First-principles data

La4MgZn (space group P4/mmm); r2SCAN; real part of the dielectric function at 633 nm -8.3; imaginary permittivity ε″ at 633 nm 25
Al1 Mg4 Sr2 Zn3 (space group P-4m2); r2SCAN; real part of the dielectric function at 633 nm -9.4; imaginary permittivity ε″ at 633 nm 7.6
Bi1 Ga1 Pd6 (space group P4/mmm); r2SCAN; real part of the dielectric function at 633 nm -5.0; imaginary permittivity ε″ at 633 nm 43
Ga2 Hf5 Sb1 (space group I4/mcm); r2SCAN; real part of the dielectric function at 633 nm 3.7; imaginary permittivity ε″ at 633 nm 15
Nb1 Pt2 Ru1 (space group P4/mmm); r2SCAN; real part of the dielectric function at 633 nm 6.1; imaginary permittivity ε″ at 633 nm 46
Cd1 Pd2 Sm2 (space group P4/mbm); r2SCAN; real part of the dielectric function at 633 nm -2.9; imaginary permittivity ε″ at 633 nm 13
TiRhPdSn (space group I-4m2); r2SCAN; real part of the dielectric function at 633 nm 10; imaginary permittivity ε″ at 633 nm 20
Pt2CuZn3 (space group P-3m1); r2SCAN; real part of the dielectric function at 633 nm -12; imaginary permittivity ε″ at 633 nm 6.9
Hf1 Mo1 Rh1 Zr1 (space group P4mm); r2SCAN; real part of the dielectric function at 633 nm -2.2; imaginary permittivity ε″ at 633 nm 22
Sc7Al (space group Fm-3m); r2SCAN; real part of the dielectric function at 633 nm -7.7; imaginary permittivity ε″ at 633 nm 12
YAl2 (space group P63/mmc); r2SCAN; real part of the dielectric function at 633 nm 4.1; imaginary permittivity ε″ at 633 nm 32
Ga1 Hf6 In1 (space group P4/mmm); r2SCAN; real part of the dielectric function at 633 nm -8.2; imaginary permittivity ε″ at 633 nm 27
Al1 Ba1 Mg11 (space group C2/m); r2SCAN; real part of the dielectric function at 633 nm -25; imaginary permittivity ε″ at 633 nm 18
Ga3 Ir2 Li3 (space group R3m); r2SCAN; real part of the dielectric function at 633 nm -9.4; imaginary permittivity ε″ at 633 nm 12
VIr2Pd (space group Ama2); r2SCAN; real part of the dielectric function at 633 nm 9.6; imaginary permittivity ε″ at 633 nm 50
triiron silicide (Fe$_{3}$Si) (space group Pm-3m); r2SCAN; real part of the dielectric function at 633 nm -5.8; imaginary permittivity ε″ at 633 nm 32